DFT results

r2SCAN gives Cu substituting for Zn in Mg3ZnO4 (P2/m) (1 in 4) a M_tot per cell of 1 μB and a largest atomic spin magnetic moment of 0.661 μB. revPBE gives W substituting for In (site 3 of 3) in In3GaO6 (R3) (1 in 12) (remark: doubtful: the moment doesn't fit the electron count, so bands are partly filled on this k-mesh) a M_tot per cell of 2.037 μB and a largest atomic spin magnetic moment of 1.393 μB. mBJ predicts that a neutral vacancy on the Be sublattice in BeSiP2 (R3m, #160) (52-atom simulation cell) (remark: doubtful) has a M_tot per cell of 0.001 μB. PBEsol gives a neutral vacancy on the F sublattice (site 3 of 3) in FeMg3F8 (Cmmm, #65) (24-atom simulation cell) a M_tot per cell of 7 μB and a largest atomic spin magnetic moment of 3.566 μB. PBEsol gives P at the O position (next to 2 Zr) in ordered Zr0.5Ti0.5O2 (Pmc2_1, #26) (6.25% P doping) a M_tot per cell of 1 μB and a largest atomic spin magnetic moment of 0.434 μB. LDA predicts that Nb at the W position (site 1 of 2) in MoWS3Se (P3m1, #156) (25% Nb doping) (remark: doubtful) has a M_tot per cell of 0.000 μB and a largest atomic spin magnetic moment of 0.000 μB. PBEsol gives a neutral vacancy on the Si sublattice (site 2 of 2) in ordered Ge0.5Si2.5N4 (I-4, #82) (28-atom simulation cell) a M_tot per cell of 4 μB and a largest atomic spin magnetic moment of 0.454 μB. HSE06 predicts that a neutral vacancy on the W sublattice in a sheet of WSe2 (36-atom simulation cell) (remark: doubtful) has a M_tot per cell of 0.000 μB. HSE06 predicts that Al substituting for Zn in K4ZnAsP (R3m) (1 in 4) (remark: doubtful) has a M_tot per cell of 1 μB. PBEsol gives a neutral vacancy on the N sublattice (site 2 of 2) in β-Si3N4 (28-atom simulation cell) a M_tot per cell of 0.999 μB and a largest atomic spin magnetic moment of 0.101 μB. LDA gives a neutral P-on-Cr antisite defect in CrPS4 (C2/m, #12) (36-atom simulation cell) a M_tot per cell of 15 μB and a largest atomic spin magnetic moment of 3.151 μB. PBEsol predicts that a neutral vacancy on the Sn sublattice in SnHfO4 (P-42_1m, #113) (48-atom simulation cell) has a M_tot per cell of 3.916 μB and a largest atomic spin magnetic moment of 0.404 μB. WC gives N substituting for O (site 4 of 8) in MgZn3O4 (Pm) (6.25% N) (remark: doubtful: the moment doesn't fit the electron count, so bands are partly filled on this k-mesh) a M_tot per cell of 0.511 μB and a largest atomic spin magnetic moment of 0.253 μB. r2SCAN gives a neutral vacancy on the In sublattice (site 2 of 2) in AlIn2N3 (P3m1, #156) (24-atom simulation cell) a M_tot per cell of 2.999 μB. PBE gives a neutral H interstitial in zinc-blende GaP (F-43m) (32-atom cell) a M_tot per cell of 0.925 μB and a largest atomic spin magnetic moment of 0.140 μB. HSE03 predicts that Si at the Sb position (site 2 of 2) in a sheet of BiSb3O4Br4 (substituted fraction x = 1/6) (remark: doubtful) has a M_tot per cell of 0.500 μB and a largest atomic spin magnetic moment of 0.076 μB. PBEsol gives N at the O position (next to 1 Cd, 2 Mg and 1 Zn) in Zn2CdMgO4 (Pm, #6) (substituted fraction x = 1/16) a M_tot per cell of 1 μB. PBEsol gives a neutral vacancy on the Co sublattice in AlCoNa2O4 (C2/m, #12) (32-atom simulation cell) a M_tot per cell of 3 μB and a largest atomic spin magnetic moment of 0.780 μB. r2SCAN predicts that I at the S position (next to 1 Pt and 2 Zr) in a sheet of PtZrS2Se2 (25% I doping) has a M_tot per cell of 1 μB and a largest atomic spin magnetic moment of 0.266 μB. WC predicts that Sb substituting for Ge in SiGeN2O (P21) (1 in 6) has a M_tot per cell of 1 μB and a largest atomic spin magnetic moment of 0.179 μB. PBE predicts that a neutral vacancy on the Rb sublattice in ordered Cs0.5Rb0.5I (R-3m, #166) (28-atom simulation cell) (remark: doubtful) has a M_tot per cell of 0.952 μB. PBE predicts that a neutral vacancy on the Pd sublattice in PdCs2Cl4 (P4/mmm, #123) (28-atom simulation cell) (remark: doubtful) has a M_tot per cell of 2 μB. PBEsol predicts that a neutral vacancy on the N sublattice (next to 1 Al and 3 Sc) in Al2ScN3 (P3m1, #156) (24-atom simulation cell) (remark: doubtful: the moment doesn't fit the electron count, so bands are partly filled on this k-mesh) has a M_tot per cell of 0.874 μB and a largest atomic spin magnetic moment of 0.130 μB. PBEsol gives Ba at the Y position in In2ScYN4 (R3m, #160) (substituted fraction x = 1/4) a M_tot per cell of 0.933 μB and a largest atomic spin magnetic moment of 0.094 μB. PBEsol gives a neutral vacancy on the As sublattice (site 1 of 4) in ordered InP0.2As0.8 (Cm, #8) (30-atom simulation cell) (remark: doubtful) a M_tot per cell of 0.251 μB and a largest atomic spin magnetic moment of 0.026 μB. SCAN gives a neutral vacancy on the N sublattice (site 4 of 4) in GeSi2N4 (Cc, #9) (28-atom simulation cell) a M_tot per cell of 1 μB and a largest atomic spin magnetic moment of 0.217 μB. r2SCAN predicts that N substituting for O (site 4 of 4) in HfZrO4 (P21/m) (12.5% N) has a M_tot per cell of 1 μB and a largest atomic spin magnetic moment of 0.481 μB. PBEsol0 gives S substituting for P in Al3PAs2 (P3m1) (1 in 4) (remark: doubtful) a M_tot per cell of 0.500 μB and a largest atomic spin magnetic moment of 0.005 μB. r2SCAN gives C at the N position (site 1 of 8) in ordered Ge1.5Si1.5N4 (Cc, #9) (substituted fraction x = 1/16) a M_tot per cell of 1 μB and a largest atomic spin magnetic moment of 0.467 μB. PBEsol predicts that a neutral vacancy on the N sublattice in ZnSiN2 (R-3m, #166) (28-atom simulation cell) has a M_tot per cell of 0.905 μB and a largest atomic spin magnetic moment of 0.053 μB. LDA predicts that N at the O position in stishovite (SiO2) (P4_2/mnm, #136) (25% N doping) (remark: doubtful: the moment doesn't fit the electron count, so bands are partly filled on this k-mesh) has a M_tot per cell of 0.855 μB and a largest atomic spin magnetic moment of 0.665 μB. SCAN predicts that a neutral Na vacancy in NaFeO2 (C2/m) (32-atom cell) has a M_tot per cell of 3 μB and a largest atomic spin magnetic moment of 4.086 μB.